{"formula": "Ta5Ga2Si", "sg": "I4/mcm", "xc": "revTPSS", "energy of formation [eV/atom]": -0.45}